First-principles data

Calculations on the gas-phase dissociation HfCp2(OH)2 → HfCp(OH)2 + Cp with ωB97M-V//ωB97X-D3(BJ) (remark: not checked against measurements) yield a bond dissociation energy at 0 K of 3.74 eV.
With HSE06, we obtain for La_Li in ferroelectric NbLiO₃ (R3c) a distance from the La atom to its nearest neighbour, O (charge +3) of 2.27 Å, a displacement of the La atom from the lattice site (charge +3) of 0.55 Å, a distance from the La atom to its nearest neighbour, O (charge +2) of 2.27 Å, a displacement of the La atom from the lattice site (charge +2) of 0.52 Å, a distance from the La atom to its nearest neighbour, O (charge +1) of 2.26 Å and a displacement of the La atom from the lattice site (charge +1) of 0.57 Å.